NaAlO2 in Pna21 by r²SCAN -> mean phonon frequency (Na) 206 cm-1, mean phonon frequency (Al) 486 cm-1, mean phonon frequency (O) 473 cm-1
tetragonal TbCr4Al8 in I4/mmm by r²SCAN -> mean phonon frequency (Tb) 101 cm-1, mean phonon frequency (Cr) 218 cm-1, mean phonon frequency (Al) 261 cm-1
Ni2MnGeO6 in R3 by r²SCAN+U -> mean phonon frequency (Ni) 244 cm-1, mean phonon frequency (Mn) 332 cm-1, mean phonon frequency (Ge) 262 cm-1, mean phonon frequency (O) 483 cm-1
cubic Ba2MgSeO6 in Fm-3m by r²SCAN -> mean phonon frequency (Ba) 129 cm-1, mean phonon frequency (Mg) 249 cm-1, mean phonon frequency (Se) 312 cm-1, mean phonon frequency (O) 408 cm-1
orthorhombic Y2MoO5 in Pnma by r²SCAN+U -> mean phonon frequency (Y) 199 cm-1, mean phonon frequency (Mo) 252 cm-1, mean phonon frequency (O) 432 cm-1
monoclinic SrLaAgS3 in P21/m by r²SCAN+rVV10 -> mean phonon frequency (Ag) 82 cm-1, mean phonon frequency (Sr) 111 cm-1, mean phonon frequency (La) 112 cm-1, mean phonon frequency (S) 213 cm-1
orthorhombic CrO(PO4) in Pnma by r²SCAN+U -> mean phonon frequency (Cr) 389 cm-1, mean phonon frequency (P) 629 cm-1, mean phonon frequency (O) 504 cm-1
monoclinic Ba4Co6F19 in C2 by r²SCAN+U -> mean phonon frequency (Ba) 103 cm-1, mean phonon frequency (Co) 208 cm-1, mean phonon frequency (F) 261 cm-1